DFT results

| Compound | Space group | Case | Method | Remark | Surface energy [J/m²] |
|---|---|---|---|---|---|
| Cu2O3 | Fdd2 | (001) surface | r²SCAN | may be polar | 0.92 |
| (0001) ScBeCH surface | P6$_3$mc | - | r²SCAN | - | 1.16 |
| (201) BeB$_4$O$_6$(OH)$_2$ surface | P2$_1$ | - | r²SCAN | - | 0.67 |
| (01$\bar{1}$2) GaSnO$_2$ surface | R$\bar{3}$m | - | r²SCAN | - | 0.49 |